Calculated properties

trigonal MoSeTe (No. 164) | r2SCAN+D3(BJ) | theoretical smallest direct gap: 1.308 eV